DFT results

r²SCAN+rVV10 run on FrPtP [P2₁/c, #14] finished: DOS(E_F) = 0.18 per eV per atom
r²SCAN run on Pd3Pt2Al [Cmmm] finished: DOS(E_F) = 0.72 per eV per atom
r²SCAN run on Mg3Ni4Ga [I4/mmm] finished: DOS(E_F) = 0.45 per eV per atom
r²SCAN run on Sr₃AgO₄ [P4/mmm, #123] finished: DOS(E_F) = 0.10 per eV per atom
r²SCAN run on Y₂IrAu₃Al₄ [P-4m2, #115] finished: DOS(E_F) = 0.48 per eV per atom
r²SCAN+rVV10 run on CaC₁₈ [P-62m, #189] finished: DOS(E_F) = 0.13 per eV per atom
r²SCAN run on Mg₄ZrRh₅ [P4/mmm, #123] finished: DOS(E_F) = 0.39 per eV per atom
r²SCAN run on YMg11Zn [C2/m] finished: DOS(E_F) = 0.36 per eV per atom
r²SCAN run on LaCo₂Ga₂ [I4/mmm, #139] finished: DOS(E_F) = 0.58 per eV per atom
r²SCAN run on BaRh₅As₂ [Immm, #71] finished: DOS(E_F) = 0.45 per eV per atom
r²SCAN run on TlRa2Ca3Cu4O11 [Pmm2] finished: DOS(E_F) = 0.17 per eV per atom
r²SCAN run on Rh₂Zn₃Sn₂ [P6₃/mmc, #194] finished: DOS(E_F) = 0.42 per eV per atom
r²SCAN run on Ca₂Ni₃RhP₄ [P-4m2, #115] finished: DOS(E_F) = 0.56 per eV per atom
r²SCAN run on Zr₂Ru₁₂Si₇ [P-6, #174] finished: DOS(E_F) = 0.77 per eV per atom
r²SCAN run on La3Au8Sn3 [C2/m] finished: DOS(E_F) = 0.38 per eV per atom
r²SCAN run on RhPt₂Bi₄ [C2/m, #12] finished: DOS(E_F) = 0.44 per eV per atom
r²SCAN run on Ti₂Pd₉Pt [P4/mmm, #123] finished: DOS(E_F) = 0.70 per eV per atom
r²SCAN run on Y₂VCoSi₂C [Cm, #8] finished: DOS(E_F) = 0.46 per eV per atom
r²SCAN+rVV10 run on Ca3Sb4 [Fdd2] finished: DOS(E_F) = 0.23 per eV per atom
r²SCAN run on Ag4In3Sn2 [C2/m] finished: DOS(E_F) = 0.35 per eV per atom
r²SCAN run on Ho₂RhGe₂ [C2/m, #12] finished: DOS(E_F) = 0.39 per eV per atom
r²SCAN run on TiSe [Pnma, #62] finished: DOS(E_F) = 0.26 per eV per atom
r²SCAN run on VRh3 [P63/mmc] finished: DOS(E_F) = 0.58 per eV per atom
r²SCAN run on Sc₄SbSe₂ [Cmcm, #63] finished: DOS(E_F) = 0.61 per eV per atom
r²SCAN run on Sc₅Co₂Sb [I4/mcm, #140] finished: DOS(E_F) = 0.70 per eV per atom
r²SCAN run on LaAgAl [P-62m, #189] finished: DOS(E_F) = 0.65 per eV per atom
r²SCAN run on monoclinic Pt₃Si finished: DOS(E_F) = 0.16 per eV per atom
r²SCAN run on Cu₄AgAu [F-43m, #216] finished: DOS(E_F) = 0.30 per eV per atom
r²SCAN+rVV10 run on NiInTe₂ [I-42d, #122] finished: DOS(E_F) = 0.53 per eV per atom
r²SCAN run on Ti₄Pd₂Pt₃ [C2/m, #12] finished: DOS(E_F) = 0.61 per eV per atom
r²SCAN run on Y3Ni8Pt [R3m] finished: DOS(E_F) = 0.66 per eV per atom
r²SCAN run on Ti₂AgN [R-3m, #166] finished: DOS(E_F) = 0.28 per eV per atom